formula  method  result
P-4m2 InGaSb2(100) [zincblende (110)] on F-43m GaSb(110)  r2SCAN+rVV10 with HSE06 band edges  valence band lineup (InGaSb2 measured from GaSb) 0.0979 eV; conduction band lineup (InGaSb2 measured from GaSb) -0.404 eV
Imm2 SrSi6N8(010) on P63/mmc MoTe2(0001)  r2SCAN+rVV10 with HSE06 band edges  valence band lineup (SrSi6N8 measured from MoTe2) -1.42 eV; conduction band lineup (SrSi6N8 measured from MoTe2) 1.81 eV
tetragonal hafnium oxide (100) on rhombohedral indium monoselenide (0001), fit 2  r2SCAN+rVV10 with HSE06 band edges  valence band lineup (HfO2 measured from InSe) -1.16 eV; conduction band lineup (HfO2 measured from InSe) 4.02 eV
cubic silicon(100) on cubic zinc gallate (100)  r2SCAN+rVV10 with HSE06 band edges  valence band lineup (Si measured from ZnGa2O4) 3.36 eV; conduction band lineup (Si measured from ZnGa2O4) 0.0560 eV
Cmcm CsCuO(100) on R-3m BaTiF6(10-10)  r2SCAN+rVV10 with HSE06 band edges  valence band lineup (CsCuO measured from BaTiF6) 5.83 eV; conduction band lineup (CsCuO measured from BaTiF6) 1.38 eV
tetragonal mercuric iodide (001) on hexagonal boron nitride (0001)  r2SCAN+rVV10 with HSE06 band edges  valence band lineup (HgI2 measured from BN) 0.493 eV; conduction band lineup (HgI2 measured from BN) -3.26 eV
tetragonal germanium dioxide (100) on trigonal CaCd2P2(0001)  r2SCAN+rVV10 with HSE06 band edges  valence band lineup (GeO2 measured from CaCd2P2) -3.61 eV; conduction band lineup (GeO2 measured from CaCd2P2) -1.48 eV
Fm-3m LiBr(110) on P212121 Ag2GeO3(001)  r2SCAN+rVV10 with HSE06 band edges  valence band lineup (LiBr measured from Ag2GeO3) -1.13 eV; conduction band lineup (LiBr measured from Ag2GeO3) 3.77 eV
monoclinic strontium metaniobate (101) on tetragonal copper indium diselenide (101)  r2SCAN+rVV10 with HSE06 band edges  valence band lineup (SrNb2O6 measured from CuInSe2) -3.68 eV; conduction band lineup (SrNb2O6 measured from CuInSe2) 0.0906 eV
trigonal MgBe2N2(0001) on indium monoselenide (0001) [P6_3/mmc]  r2SCAN+rVV10 with HSE06 band edges  valence band lineup (MgBe2N2 measured from InSe) 0.0446 eV; conduction band lineup (MgBe2N2 measured from InSe) 4.35 eV
cubic magnesium selenide (100) on hexagonal tungsten diselenide (0001)  r2SCAN+rVV10 with HSE06 band edges  valence band lineup (MgSe measured from WSe2) -0.395 eV; conduction band lineup (MgSe measured from WSe2) 0.726 eV
hexagonal barium nickelate (10-10) on orthorhombic lanthanum ferrite (110)  r2SCAN+rVV10 with HSE06 band edges  valence band lineup (BaNiO3 measured from LaFeO3) -0.849 eV; conduction band lineup (BaNiO3 measured from LaFeO3) -1.31 eV
cubic zinc sulfide (110) on cubic silver chloride (110), fit 3  r2SCAN+rVV10 with HSE06 band edges  valence band lineup (ZnS measured from AgCl) -0.0693 eV; conduction band lineup (ZnS measured from AgCl) 0.976 eV
P21/m HfS3(001) on P41212 SiO2(001), fit 2  r2SCAN+rVV10 with HSE06 band edges  valence band lineup (HfS3 measured from SiO2) 2.45 eV; conduction band lineup (HfS3 measured from SiO2) -3.17 eV
chalcopyrite silver gallium telluride (101) on cubic silicon(110)  r2SCAN+rVV10 with HSE06 band edges  valence band lineup (AgGaTe2 measured from Si) 0.00386 eV; conduction band lineup (AgGaTe2 measured from Si) -0.0533 eV
monoclinic lanthanum niobate (010) on orthorhombic tantalum(V) nitride (110)  r2SCAN+rVV10 with HSE06 band edges  valence band lineup (LaNbO4 measured from Ta3N5) -2.58 eV; conduction band lineup (LaNbO4 measured from Ta3N5) 0.448 eV
wurtz-stannite Cu2HgSiS4(010) on post-perovskite CaPtO3(010)  r2SCAN+rVV10 with HSE06 band edges  valence band lineup (Cu2HgSiS4 measured from CaPtO3) -0.0382 eV; conduction band lineup (Cu2HgSiS4 measured from CaPtO3) -1.51 eV
hexagonal magnesium telluride (10-10) on trigonal SrMg2As2(0001)  r2SCAN+rVV10 with HSE06 band edges  valence band lineup (MgTe measured from SrMg2As2) -0.920 eV; conduction band lineup (MgTe measured from SrMg2As2) 0.335 eV
P4mm PbTiO3(100) on P-43m Cu3NbSe4(100)  r2SCAN+rVV10 with HSE06 band edges  valence band lineup (PbTiO3 measured from Cu3NbSe4) -0.289 eV; conduction band lineup (PbTiO3 measured from Cu3NbSe4) 0.420 eV
Pnma GaO2H(100) on P3221 SiO2(10-11), fit 2  r2SCAN+rVV10 with HSE06 band edges  valence band lineup (GaO2H measured from SiO2) -0.220 eV; conduction band lineup (GaO2H measured from SiO2) -2.56 eV
cubic lithium bromide (100) on cubic germanium(100), fit 3  r2SCAN+rVV10 with HSE06 band edges  valence band lineup (LiBr measured from Ge) -3.43 eV; conduction band lineup (LiBr measured from Ge) 2.04 eV
C2/m HgCdO2(100) on P63mc CdS(11-20)  r2SCAN+rVV10 with HSE06 band edges  valence band lineup (HgCdO2 measured from CdS) 0.198 eV; conduction band lineup (HgCdO2 measured from CdS) -0.142 eV
rhombohedral thallium antimony telluride (0001) on cubic gallium arsenide (111)A, fit 2  r2SCAN+rVV10 with HSE06 band edges  valence band lineup (TlSbTe2 measured from GaAs) -0.117 eV; conduction band lineup (TlSbTe2 measured from GaAs) -1.31 eV
cubic rubidium manganese fluoride (100) on cubic strontium sulfide (100)  r2SCAN+rVV10 with HSE06 band edges  valence band lineup (RbMnF3 measured from SrS) -1.15 eV; conduction band lineup (RbMnF3 measured from SrS) 0.923 eV
monoclinic HZO(001) [ferroelectric hafnia (100)] on orthorhombic dicalcium stannide (001)  r2SCAN+rVV10 with HSE06 band edges  valence band lineup (HfZrO4 measured from Ca2Sn) -4.83 eV; conduction band lineup (HfZrO4 measured from Ca2Sn) 0.510 eV
rhombohedral magnesium titanate (0001) on hexagonal Al5C3N(0001)  r2SCAN+rVV10 with HSE06 band edges  valence band lineup (MgTiO3 measured from Al5C3N) -2.94 eV; conduction band lineup (MgTiO3 measured from Al5C3N) 0.0248 eV
Immm Rb2PtS2(001) on Ia-3 In2O3(100)  r2SCAN+rVV10 with HSE06 band edges  valence band lineup (Rb2PtS2 measured from In2O3) 2.19 eV; conduction band lineup (Rb2PtS2 measured from In2O3) 2.00 eV
tetragonal Ba2OTe(001) on tetragonal Sr4As2O(001)  r2SCAN+rVV10 with HSE06 band edges  valence band lineup (Ba2OTe measured from Sr4As2O) -0.526 eV; conduction band lineup (Ba2OTe measured from Sr4As2O) 0.142 eV
cubic barium stannate (110) on cubic magnesium aluminate (110), fit 2  r2SCAN+rVV10 with HSE06 band edges  valence band lineup (BaSnO3 measured from MgAl2O4) 0.328 eV; conduction band lineup (BaSnO3 measured from MgAl2O4) -4.36 eV
cubic germanium telluride (100) on cubic aluminum phosphide (110)  r2SCAN+rVV10 with HSE06 band edges  valence band lineup (GeTe measured from AlP) 1.58 eV; conduction band lineup (GeTe measured from AlP) -0.402 eV
monoclinic ScAl3N4(010) [wurtzite (11-20)] on tetragonal Ga2AsP(100) [zincblende (110)]  r2SCAN+rVV10 with HSE06 band edges  valence band lineup (ScAl3N4 measured from Ga2AsP) -1.77 eV; conduction band lineup (ScAl3N4 measured from Ga2AsP) 1.51 eV
rhombohedral CaSnF6(01-12) on cubic cobalt chromite (111)  r2SCAN+rVV10 with HSE06 band edges  valence band lineup (CaSnF6 measured from CoCr2O4) -5.91 eV; conduction band lineup (CaSnF6 measured from CoCr2O4) -1.79 eV